Calculated properties

According to r2SCAN+rVV10, the band of the bend of CH bonded to two C and Ru (mixed with the C-C stretch of CH bonded to two C and Ru; the highest in wavenumber of 3 such; 2 modes per cell) at the reacting site before the step O-H* + O-Ru(EtCp)* → (O)2Ru* + EtCpH (earlier: Ru(EtCp)(dmpd) binds at O-H and loses dmpd as Hdmpd; dmpd = 2,4-dimethylpentadienyl) on amorphous SiO2 with 4.1 OH per nm² (1.5 nm² cell) (remark: such values missed their lab check in r2SCAN+rVV10; one small patch, and a learned potential made the glass) has an ω_harm (intensity-weighted mean) of 1232 1/cm.